With GAM, we obtain for Al4NPAs2 (No. 25) an enthalpy of formation of 0.15 eV/atom. With r²SCAN+rVV10, we obtain for a sheet of WSnS4 (Cm) (1 layer) an enthalpy of formation of -0.37 eV/atom. With DFT-HSE06, we obtain for caesium auride oxide (Cs3AuO) (No. 194) an enthalpy of formation of -0.72 eV/atom. With DFT-HSE06, we obtain for ScY3La2Te6 (No. 12) an enthalpy of formation of -1.56 eV/atom. Calculations on Re2Mo3S7Te3 (No. 8) with rVV10 yield an enthalpy of formation of -0.52 eV/atom. Calculations on Zn4PdPt (No. 12) with N12 (remark: doubtful: it includes the strain energy of another functional's geometry) yield an enthalpy of formation of -0.43 eV/atom. Calculations on CaAg2Se2 (P-3m1) with DFT-PBEsol yield an enthalpy of formation of -0.83 eV/atom. With DFT-PBEsol, we obtain for Mg4Pt2Ga3 (C2/m) an enthalpy of formation of -0.53 eV/atom. With HSE06+D3(BJ), we obtain for ZrHf2S6 (P-31m) (remark: doubtful: it includes the strain energy of another functional's geometry) an enthalpy of formation of -1.85 eV/atom. Calculations on Hg2CdAg3P3S12 (No. 5) with DFT (LDA) (remark: doubtful: it includes the strain energy of another functional's geometry) yield an enthalpy of formation of -0.33 eV/atom. Calculations on Mo3VB4 (No. 6) with DFT (LDA) (remark: doubtful: it includes the strain energy of another functional's geometry) yield an enthalpy of formation of -0.61 eV/atom. Calculations on AuAgY2Ba2Te6 (No. 38) with rMS-RPBEl yield an enthalpy of formation of -1.33 eV/atom. Calculations on Tl4Pd8PtNi3 (No. 139) with MACE-MPA-0 (machine-learned potential) yield an enthalpy of formation of -0.07 eV/atom. Calculations on NiRh2Ru7 (No. 156) with TM (remark: doubtful: it includes the strain energy of another functional's geometry) yield an enthalpy of formation of 0.03 eV/atom. With DFT-HSE06, we obtain for V2Ti3C5 (No. 12) (remark: doubtful: it includes the strain energy of another functional's geometry) an enthalpy of formation of -0.84 eV/atom. Calculations on Ga2InTeSe2 (No. 8) with r²SCAN+D3(BJ)-ATM yield an enthalpy of formation of -0.56 eV/atom.